Computed values

PBE run on α-CsPbI3 finished: G_VRH = 6.93 GPa, E_Hill = 17.98 GPa, single-crystal elastic constant C11 = 34.99 GPa, single-crystal elastic constant C12 = 4.62 GPa, single-crystal elastic constant C44 = 3.85 GPa
r2SCAN run on Hf2TiVN4 (space group P4mm), -2.4% uniaxial strain along [100] finished: mean atomic volume = 10.4 Å³ per atom
r2SCAN run on MnFeCoIn (space group F-43m) finished: theoretical band gap = 0.00 eV
PBE run on Na4NBr (space group P-6m2), on the lattice of Na4NCl finished: lowest zone-center optical phonon frequency (negative if imaginary) = -156.4 1/cm
LDA run on Mg2MnSe3 (space group C2/m) finished: orientationally averaged effective hole mass (harmonic average) = 0.473 m₀, largest on-site spin moment = 4.576 Bohr magnetons
PET-OMat-S (machine-learned potential) run on CoAuAs2S2 (space group P2_1), -3% biaxial strain in the (010) plane finished: strain energy Es = 19.61 meV atom⁻¹, average in-plane stress (tensile positive) = -6.256 GPa
rigid-ion Morse (force field) run on ordered Mg0.4Zn0.6O (space group Imm2), -2.25% biaxial strain in the (001) plane finished: mean atomic volume = 11.7 Å³ per atom
MACE-MPA-0 (machine-learned potential) run on ordered MnP0.5As0.5 (space group Pmn2_1), -1.5% biaxial strain in the (001) plane finished: mean atomic volume = 12.7 Å³ per atom
PBE run on LiSbS3 (space group R3c) (remark: doubtful) finished: mean high-frequency relative permittivity = 14.76, direction-averaged n(0) = 3.842
PBE run on NaMoS3 (space group Pm-3m), at 3 GPa finished: N(E) within ~0.2 eV of EF = 0.548 states/eV per atom
PET-OMat-S (machine-learned potential) run on NbAsI (space group Cm) (remark: without LO-TO splitting) finished: highest phonon wavenumber at q = 0 (without LO–TO splitting) = 274 1/cm
PBE run on ordered Hf0.5Ti0.5O2 (space group C2/m) finished: theoretical band gap = 3.19 eV [observed: Hf0.5Ti0.5O2 (orthorhombic, Pbcn): optical gap 3.42 eV (film, annealed, indirect allowed transition, XPS Hf:Ti 0.38:0.62, optical absorption)]
PET-MAD-S 1.6 (machine-learned potential) run on CaZn4Cu (space group Cmmm), +0.75% biaxial strain in the (001) plane finished: strain energy Es = 0.733 meV atom⁻¹, average in-plane stress (tensile positive) = 0.931 GPa
PBEsol run on Sb2SeTe2 (space group C2/m), +0.5% biaxial strain in the (001) plane finished: longest center-to-vertex distance in the Te coordination polyhedron = 3.179 Å, lattice strain perpendicular to the (001) planes = -0.411 %
PBEsol run on Pt5NiGe3Si (space group Amm2), -3% uniaxial strain along [100], other dimensions held finished: N(E) within ~0.2 eV of EF = 0.410 states/eV per atom, strain energy Es = 16.30 meV atom⁻¹, σ_uniaxial (tensile > 0) = -11.93 GPa
PBE run on CrAl2B6 (space group R-3m) finished: mass per unit volume = 3.911 g/cm3, mean nearest-neighbour distance = 1.916 Å, lattice parameter along the a axis = 5.130 Å, cell parameter along the c axis = 9.547 Å, average of the 12 shortest interatomic distances from the Cr site = 2.335 Å
HSE06@PBE run on Cs2LiInCl6 (space group R-3m), +0.8% biaxial strain in the (0001) plane finished: theoretical band gap = 4.73 eV
LDA run on CaSeS (space group Cc) (remark: without LO-TO splitting) finished: highest phonon wavenumber at q = 0 (without LO–TO splitting) = 322 1/cm
GFN1-xTB (tight binding) run on ordered Sn0.2Si0.3Ge0.5 (space group Imm2), +2% biaxial strain in the (001) plane, other dimensions held finished: strain energy Es = 9.227 meV atom⁻¹, average in-plane stress (tensile positive) = 2.818 GPa
PET-OMat-S (machine-learned potential) run on ordered Mg0.25Zn0.75O (space group Cm) finished: energy relative to the Pc ordering = -0.212 meV atom⁻¹
PBE run on SnSi2 (space group I4/mmm) finished: mass per unit volume = 4.896 g/cm3, mean nearest-neighbour distance = 2.681 Å, lattice parameter along the a axis = 3.379 Å, cell parameter along the c axis = 10.39 Å, minimum distance from Sn to any other atom = 3.000 Å
PBEsol run on ZnTe (space group F-43m), +1% biaxial strain in the (001) plane finished: theoretical band gap = 1.18 eV [observed: unstrained ZnTe (F-43m): band gap 2.26 eV (bulk)]
PET-OMat-S (machine-learned potential) run on cubic perovskite BaCrO3 (remark: not the ground state) finished: G_VRH = 63.81 GPa, E_Hill = 166.1 GPa, single-crystal elastic constant C11 = 174.7 GPa, single-crystal elastic constant C12 = 121.5 GPa, single-crystal elastic constant C44 = 113.0 GPa, isotropic Poisson ratio (VRH) = 0.301
PBEsol run on Hf2TiSnO8 (space group Immm) finished: lattice parameter along the a axis = 6.300 Å, b lattice parameter = 6.686 Å, cell parameter along the c axis = 6.741 Å, mass per unit volume = 7.620 g/cm3, mean nearest-neighbour distance = 2.007 Å, shortest Hf–neighbor distance in the first coordination shell = 2.060 Å